With r2SCAN meta-GGA, we obtain for La4Sn2Sb (space group I-42d) (remark: the magnetic order is undecided) a net magnetization of 0.10 Bohr magnetons per atom.